compound & space group & system & functional & Bader charge of the Ag atom in charge state +1 [e] & Bader charge of the Ag atom in charge state 0 [e] & Bader charge of the Ag atom in charge state -1 [e] \\
\hline
orthorhombic MgZnO$_2$ & Pmc2$_1$ & Ag$_\text{Mg}$, an ordered alloy & r2SCAN & 0.97 & 0.83 & 0.50 \\